DFT (r2SCAN) run on Al1 Ca1 Si2 Y1 (space group Pnma) finished: net magnetic moment μ = 0.00 Bohr magnetons per atom